| compound | symmetry | case | functional | remark | result |
|---|---|---|---|---|---|
| monoclinic hafnium oxide | P21/c, monoclinic | substitutional Ni on the Hf site (Ni_Hf), charge 0, spin 1, about C1 symmetry, nucleus: O with 1 Ni at 2.08 Å and 3 Hf at 2.09 to 2.20 Å, 2.08 Å from the atom with the most spin | r²SCAN on HSE06 geometries | the ground state is unsure; in a test radical the isotropic part was over 25% off the all-electron value | isotropic hyperfine parameter a for ¹⁷O -29.4 MHz; anisotropic ¹⁷O hyperfine coupling constant b (A∥ = a + 2b) -7.02 MHz |
| Ga in place of one Ir atom 0.6 Å below the Si-terminated IrSi(011) surface | - | axes b < a < c, Ga relaxes off the site | r²SCAN+rVV10 on rescaled rev-vdW-DF2 geometries | the same calculation in rev-vdW-DF2 missed its lab check on pure metals | substitution energy E_sub with GaH3 gas minus 3/2 H2 as the Ga reservoir and solid Ir as the Ir reservoir -0.88 eV |
| AuAl | P21/m | Al on Au's site, the 2e Au site whose nearest neighbor is Al at 2.61 Å, cell with β = 92° | PBEsol + defect scattering theory | not checked against measurements | direction-averaged residual resistivity per atomic percent in the dilute limit 7.25 μΩ cm per at.% |
| germanium | - | Si-N pair (Si_Ge–N_Ge), defect charge -1, lattice constants taken from experiment | r2SCAN meta-GGA | - | net Bader charge of one germanium atom located 4.1 Å from the centre of the defect -0.01 e; Ge Bader charge (mean of 2 atoms, 4.6 Å from defect centre) -0.02 e; Ge Bader charge (mean of 2 atoms, 4.8 Å from defect centre) -0.01 e; net Bader charge of one germanium atom located 5.3 Å from the centre of the defect -0.02 e |